Simulation summary

Sc$_{5}$Si$_{3}$N (space group P6$_{3}$/mcm) was studied in r²SCAN, where its width of the hyperbolic energy window equals 0.00 eV, its C* value in CIELAB colour space equals 3, its L* equals 74, its redness (a*) equals 3, its color coordinate b* equals 2 and its solar-weighted absorptance of a planar surface equals 50 %.
Within r²SCAN, Zr$_{5}$Te$_{4}$ (space group I4/m) is found to have a width of the hyperbolic energy window of 0.00 eV, a C* value in CIELAB colour space of 7, a L* of 70, a redness (a*) of 4, a color coordinate b* of 6 and a minimum ħω_p over polarizations of 2.39 eV.
Ir$_{3}$In$_{3}$Ge$_{4}$ (space group Im$\bar{3}$m) was studied in r²SCAN, where its width of the hyperbolic energy window equals 0.00 eV, its C* value in CIELAB colour space equals 5, its L* equals 68, its redness (a*) equals 1, its color coordinate b* equals -5 and its minimum ħω_p over polarizations equals 3.28 eV.
IrTe$_{2}$ (space group P2/m) was studied in r²SCAN, where its width of the hyperbolic energy window equals 0.00 eV, its C* value in CIELAB colour space equals 2, its L* equals 76, its redness (a*) equals -2, its color coordinate b* equals 1 and its minimum ħω_p over polarizations equals 1.43 eV.
CaLaSiI3 (space group P3m1) was studied in r²SCAN, where its width of the hyperbolic energy window equals 0.74 eV, its C* value in CIELAB colour space equals 6, its L* equals 45, its redness (a*) equals 1, its color coordinate b* equals -6 and its minimum ħω_p over polarizations equals 0.00 eV.
Ca$_{2}$Al$_{3}$Zr$_{14}$N$_{19}$ (space group R3m) was studied in r²SCAN, where its width of the hyperbolic energy window equals 0.00 eV, its C* value in CIELAB colour space equals 25, its L* equals 78, its redness (a*) equals -3, its color coordinate b* equals 25 and its minimum ħω_p over polarizations equals 0.05 eV.
Within r²SCAN, Co3Ti15N11 (space group P4/mmm) is found to have a width of the hyperbolic energy window of 0.00 eV, a C* value in CIELAB colour space of 9, a L* of 71, a redness (a*) of 6, a color coordinate b* of 6 and a minimum ħω_p over polarizations of 1.32 eV.
LiMg$_{4}$Pd$_{4}$GeSb$_{3}$ (space group Pmm2) was studied in r²SCAN+rVV10, where its width of the hyperbolic energy window equals 0.00 eV, its C* value in CIELAB colour space equals 6, its L* equals 66, its redness (a*) equals 3, its color coordinate b* equals -5 and its minimum ħω_p over polarizations equals 2.11 eV.
Within r²SCAN, LaYNi4As4 (space group P4/mmm) is found to have a width of the hyperbolic energy window of 0.00 eV, a C* value in CIELAB colour space of 7, a L* of 73, a redness (a*) of 6, a color coordinate b* of 5 and a minimum ħω_p over polarizations of 4.11 eV.
Within r²SCAN, Ba$_{2}$RhCd (space group P2$_{1}$/m) is found to have a width of the hyperbolic energy window of 0.00 eV, a C* value in CIELAB colour space of 6, a L* of 77, a redness (a*) of 1, a color coordinate b* of -6 and a minimum ħω_p over polarizations of 2.39 eV.
Li$_{2}$Hg (space group P6$_{2}$22) was studied in r²SCAN, where its width of the hyperbolic energy window equals 0.00 eV, its C* value in CIELAB colour space equals 9, its L* equals 91, its redness (a*) equals -2, its color coordinate b* equals 8 and its minimum ħω_p over polarizations equals 5.18 eV.
Within r²SCAN, Li$_{2}$PtIn (space group P6$_{3}$/mmc) is found to have a width of the hyperbolic energy window of 0.00 eV, a C* value in CIELAB colour space of 11, a L* of 82, a redness (a*) of -1, a color coordinate b* of 11 and a minimum ħω_p over polarizations of 4.95 eV.
Within r²SCAN, Ti$_{5}$Ta$_{3}$N$_{9}$ (space group P1) is found to have a width of the hyperbolic energy window of 0.00 eV, a C* value in CIELAB colour space of 32, a L* of 83, a redness (a*) of -2, a color coordinate b* of 32 and a minimum ħω_p over polarizations of 4.01 eV.
Within r²SCAN, LaIrAs (space group I4$_{1}$md) is found to have a width of the hyperbolic energy window of 0.00 eV, a C* value in CIELAB colour space of 5, a L* of 75, a redness (a*) of -2, a color coordinate b* of 5 and a minimum ħω_p over polarizations of 2.71 eV.
Cu8H (space group P-3m1) was studied in r²SCAN, where its width of the hyperbolic energy window equals 0.00 eV, its C* value in CIELAB colour space equals 2, its L* equals 83, its redness (a*) equals 1, its color coordinate b* equals 1 and its minimum ħω_p over polarizations equals 7.57 eV.
BaPd$_{5}$ (space group P6/mmm) was studied in r²SCAN, where its width of the hyperbolic energy window equals 0.00 eV, its C* value in CIELAB colour space equals 4, its L* equals 79, its redness (a*) equals 4, its color coordinate b* equals 0.0 and its minimum ħω_p over polarizations equals 3.78 eV.
Within r²SCAN+rVV10, Cu2Ge3As2Te2 (space group Imm2) is found to have a width of the hyperbolic energy window of 0.01 eV, a C* value in CIELAB colour space of 2, a L* of 68, a redness (a*) of -1, a color coordinate b* of -2 and a minimum ħω_p over polarizations of 0.59 eV.
Within r²SCAN, BaPd2Al2 (space group I4/mmm) is found to have a width of the hyperbolic energy window of 0.00 eV, a C* value in CIELAB colour space of 23, a L* of 85, a redness (a*) of -3, a color coordinate b* of 23 and a minimum ħω_p over polarizations of 4.68 eV.
CaPtSn (space group F$\bar{4}$3m) was studied in r²SCAN, where its width of the hyperbolic energy window equals 0.00 eV, its C* value in CIELAB colour space equals 22, its L* equals 64, its redness (a*) equals 22, its color coordinate b* equals -3 and its minimum ħω_p over polarizations equals 5.18 eV.
CaAlSi$_{4}$ (space group R$\bar{3}$m) was studied in r²SCAN, where its width of the hyperbolic energy window equals 0.00 eV, its C* value in CIELAB colour space equals 6, its L* equals 72, its redness (a*) equals 1, its color coordinate b* equals -6 and its solar-weighted absorptance of a planar surface equals 58 %.
Within r²SCAN, Co$_{2}$C (space group Pnnm) is found to have a width of the hyperbolic energy window of 0.00 eV, a C* value in CIELAB colour space of 2, a L* of 76, a redness (a*) of -1, a color coordinate b* of 2 and a minimum ħω_p over polarizations of 1.95 eV.
BiTeSe$_{3}$ (space group P2$_{1}$/m) was studied in r²SCAN+rVV10, where its width of the hyperbolic energy window equals 0.00 eV, its C* value in CIELAB colour space equals 2, its L* equals 75, its redness (a*) equals -1, its color coordinate b* equals 1 and its minimum ħω_p over polarizations equals 1.04 eV.
CsAu$_{2}$ (space group Immm) was studied in r²SCAN, where its width of the hyperbolic energy window equals 0.87 eV, its C* value in CIELAB colour space equals 18, its L* equals 61, its redness (a*) equals -2, its color coordinate b* equals 18 and its minimum ħω_p over polarizations equals 0.93 eV.
Li$_{4}$MgZn$_{12}$Al$_{12}$ (space group I$\bar{4}$3m) was studied in r²SCAN, where its width of the hyperbolic energy window equals 0.00 eV, its C* value in CIELAB colour space equals 3, its L* equals 90, its redness (a*) equals 0.00, its color coordinate b* equals -3 and its minimum ħω_p over polarizations equals 4.04 eV.
Mn$_{2}$Cu$_{4}$Ga$_{9}$ (space group P$\bar{3}$m1) was studied in r²SCAN, where its width of the hyperbolic energy window equals 0.00 eV, its C* value in CIELAB colour space equals 3, its L* equals 83, its redness (a*) equals -2, its color coordinate b* equals 2 and its minimum ħω_p over polarizations equals 3.02 eV.
Al$_{3}$CrZr$_{24}$N$_{32}$ (space group P$\bar{3}$m1) was studied in r²SCAN, where its width of the hyperbolic energy window equals 0.04 eV, its C* value in CIELAB colour space equals 16, its L* equals 63, its redness (a*) equals 1, its color coordinate b* equals 16 and its minimum ħω_p over polarizations equals 1.10 eV.
Ge$_{4}$Mo$_{3}$N$_{9}$ (space group Pm) was studied in r²SCAN, where its width of the hyperbolic energy window equals 0.00 eV, its C* value in CIELAB colour space equals 2, its L* equals 62, its redness (a*) equals 1, its color coordinate b* equals -1 and its minimum ħω_p over polarizations equals 0.00 eV.
Within r²SCAN, Sr$_{2}$Pd$_{2}$Al (space group Immm) is found to have a width of the hyperbolic energy window of 0.00 eV, a C* value in CIELAB colour space of 14, a L* of 82, a redness (a*) of -4, a color coordinate b* of 13 and a minimum ħω_p over polarizations of 1.89 eV.
Li2BaEr4Te6 (space group R3m) was studied in r²SCAN, where its width of the hyperbolic energy window equals 0.22 eV, its C* value in CIELAB colour space equals 16, its L* equals 45, its redness (a*) equals 16, its color coordinate b* equals 1 and its minimum ħω_p over polarizations equals 0.41 eV.
Within r²SCAN+rVV10, Er3BiMgSe3 (space group Pm-3m) is found to have a width of the hyperbolic energy window of 0.00 eV, a C* value in CIELAB colour space of 18, a L* of 43, a redness (a*) of 10, a color coordinate b* of -15 and a minimum ħω_p over polarizations of 4.51 eV.
Within r²SCAN, CaHfH$_{4}$ (space group I4$_{1}$/amd) is found to have a width of the hyperbolic energy window of 0.00 eV, a C* value in CIELAB colour space of 18, a L* of 53, a redness (a*) of 18, a color coordinate b* of -1 and a minimum ħω_p over polarizations of 3.00 eV.
Within r²SCAN, Na3SrNiBi5 (space group P21/m) is found to have a width of the hyperbolic energy window of 1.36 eV, a C* value in CIELAB colour space of 9, a L* of 84, a redness (a*) of -1, a color coordinate b* of 8 and a minimum ħω_p over polarizations of 1.02 eV.